First-principles data

We ran r2SCAN+rVV10 on C13H13NOSe (P-1) and found that its mean electron mass is 20.00 m_e.